DFT results

Q: What does PET-MAD (a learned potential) give for the Si atom jump along Si(0)–Si(2+)–O (entry 8, d(Si–Si) = 2.39 Å, θ(Si–O–Si) = 136°) in Si(001)/SiO$_{2}$ interface model A?
A: The formation energy relative to the atom in crystalline Si is 3.25 eV and the migration barrier is 0.759 eV.

Q: What does PET-MAD (a learned potential) give for P hopping along O-Si⁴⁺-O at a Si(110)/SiO2 interface, model C (around 24: Si-O-Si 140° and 161°)?
A: The formation energy relative to the atom in crystalline Si is 4.30 eV and the energy change in the hop is -2.18 eV.

Q: What does PET-MAD (a learned potential) give for the Ge jump along the O-Si⁴⁺-O unit at site 4, with Si-O-Si angles of 124° and 127°, in model A of the Si(111)/SiO$_{2}$ interface strained by -5.0%?
A: The formation energy relative to the atom in crystalline Si is 5.37 eV and the energy change in the hop is 0.0232 eV.

Task: estimate the PET-MAD (a learned potential) result for the Ge(Si3+ site)-O-Si4+ migration pathway of arsenic in Si(111)/SiO$_{2}$ interface structure A (strain -5.0%, across #33, Si-O-Si = 149 deg).
Answer: formation energy relative to the atom in crystalline Si 3.25 eV and energy change in the hop 1.22 eV

Task: estimate the PET-MAD (a learned potential) result for C migration along S–Si⁴⁺–O (S substituting for O) at the Si(001)/SiO$_{2}$ interface under -3.0% strain (model B, around site 11, Si–O–Si angles 138° and 134°).
Answer: formation energy relative to the atom in crystalline Si 3.92 eV and energy change in the hop -0.861 eV

Q: What does HSE06 (VASP, on relaxed structures, arrangements: 3) give for C hopping along C(for Si²⁺)-O-Si²⁺ at a Si(001)/SiO2 interface, model A (across 7: Si-O-Si 138°) at -3.5% strain?
A: The formation energy relative to the atom in crystalline Si is -0.29 eV and the energy change in the hop is 2.94 eV.

Task: estimate the PET-MAD (a learned potential) result for Ga hopping along Si³⁺-O-Si⁴⁺ at a Si(001)/SiO2 interface, model B (across 2: Si-O-Si 125°).
Answer: formation energy relative to the atom in crystalline Si 2.48 eV and energy change in the hop -0.170 eV

Task: estimate the HSE06 hybrid DFT result for the Ge jump along O-Sn-O, with Sn replacing Si⁴⁺, at a +2.0%-strained Si(110)/SiO$_{2}$ interface (model D, around site 16, ∠Si-O-Si = 129° and 152°).
Answer: formation energy relative to the atom in crystalline Si 1.29 eV and energy change in the hop 0.235 eV

Q: What does PET-MAD (a learned potential) give for the O-Si(4+)-CH$_{2}$ jump of H in amorphous SiO$_{2}$ model E (O replaced by CH$_{2}$, around 31, θ(Si-O-Si) = 120° and 120°)?
A: The formation energy relative to the atom in crystalline Si is -0.59 eV and the migration barrier is 1.37 eV.

Q: What does PET-MAD (a learned potential) give for the As jump across Si–O–Si bridge 33 (149°) of the model A Si(111)–SiO$_{2}$ interface at +0.4% strain, following Ge (in place of Si³⁺), NH (in place of O) and Si⁴⁺ in that order?
A: The formation energy relative to the atom in crystalline Si is 3.41 eV and the energy change in the hop is 1.01 eV.

Task: estimate the PET-MAD (a learned potential) result for radon diffusion via O-Si⁴⁺-O around site 60 in amorphous SiO$_{2}$ model A (Si-O-Si bond angles of 133° and 140°).
Answer: formation energy relative to the atom in crystalline Si -6.38 eV and energy change in the hop 0.904 eV

Task: estimate the HSE06 hybrid DFT result for the O→Si⁴⁺→NH hop of C around site 18 in the +6.0%-strained thick Si(001)/SiO$_{2}$ interface model A (NH on the O site, Si-O-Si bond angles of 136° and 129°).
Answer: formation energy relative to the atom in crystalline Si 3.95 eV and migration barrier 2.60 eV

Q: What does HSE06 (VASP, on relaxed structures) give for Ge migration along Si⁰–C–O (C on the Si²⁺ site) at the Si(001)/SiO$_{2}$ interface under +4.0% strain (model B, entry 12, Si–Si = 2.34 Å, ∠Si–O–Si = 138°)?
A: The formation energy relative to the atom in crystalline Si is 2.81 eV and the energy change in the hop is -2.95 eV.

Q: What does PET-MAD (a learned potential) give for Si hopping along C(for Si²⁺)-O-Si³⁺ at a Si(001)/SiO2 interface, model A (across 18: Si-O-Si 144°)?
A: The formation energy relative to the atom in crystalline Si is 1.98 eV and the energy change in the hop is 2.42 eV.

Task: estimate the r2SCAN (CP2K, relaxed, mesh: 4) result for H migration along the O–Si⁴⁺–O path at a thick Si(001)/SiO$_{2}$ interface (model D, around site 16, Si–O–Si angles 131° and 139°).
Answer: formation energy relative to the atom in crystalline Si 0.174 eV and migration barrier 1.08 eV

Task: estimate the HSE06 (VASP, on relaxed structures, arrangements: 3) result for As hopping along Si⁰-Si²⁺-O at a Si(111)/SiO2 interface, model A (entry 8: Si-Si 2.41 Å, Si-O-Si 130°) at -2.0% strain.
Answer: formation energy relative to the atom in crystalline Si 2.26 eV and energy change in the hop 0.873 eV

Q: What does PET-MAD (a learned potential) give for Pb migration along the Si⁰–Si³⁺–O path at the Si(110)/SiO$_{2}$ interface (model A, entry 1, Si–Si = 2.33 Å, Si–O–Si = 125°)?
A: The formation energy relative to the atom in crystalline Si is 2.81 eV and the energy change in the hop is 0.884 eV.

Task: estimate the PET-MAD (a learned potential) result for Na hopping along O-Bi(for Si⁴⁺)-NH(for O) in amorphous SiO2, model D (around 16: Si-O-Si 115° and 123°).
Answer: formation energy relative to the atom in crystalline Si -5.37 eV and energy change in the hop 1.05 eV

Q: What does PET-MAD (a learned potential) give for the O→O hop of B across Si⁴⁺ at the (001) Si/SiO$_{2}$ interface (model A, site 1, θ(Si–O–Si) = 118°, 132°)?
A: The formation energy relative to the atom in crystalline Si is 3.53 eV and the energy change in the hop is -0.896 eV.

Task: estimate the PET-MAD (a learned potential) result for arsenic hopping from O-site NH via Si⁴⁺ to O, around site 14 (Si-O-Si angles 133° and 164°) in model D of the Si(111)/SiO$_{2}$ interface.
Answer: formation energy relative to the atom in crystalline Si 5.64 eV and energy change in the hop -0.521 eV

Task: estimate the HSE06 (CP2K, on a learned potential's structure) result for Sb hopping along O-Si⁴⁺-O in amorphous SiO2, model C (around 60: Si-O-Si 131° and 129°).
Answer: formation energy relative to the atom in crystalline Si 3.72 eV and energy change in the hop 0.697 eV

Task: estimate the PET-MAD (a learned potential) result for the O-Si(4+)-CH$_{2}$ jump of Te in amorphous SiO$_{2}$ model E (O replaced by CH$_{2}$, around 31, θ(Si-O-Si) = 120° and 120°).
Answer: formation energy relative to the atom in crystalline Si 1.61 eV and migration barrier 1.21 eV

Task: estimate the PET-MAD (a learned potential) result for an atom of beryllium migrating along Si(0)–Si(II)–O at the model A (001) Si–SiO$_{2}$ interface (entry 15, 2.34 Å Si–Si bond, 138° Si–O–Si angle).
Answer: formation energy relative to the atom in crystalline Si 0.287 eV and migration barrier 1.35 eV

Task: estimate the r2SCAN (VASP, on a learned potential's structure) result for a diffusion jump of sulfur along Si(IV)–O–Si(IV) in the model E amorphous SiO$_{2}$ network (linkage 38, θ(Si–O–Si) = 145°).
Answer: formation energy relative to the atom in crystalline Si 2.90 eV and migration barrier 0.437 eV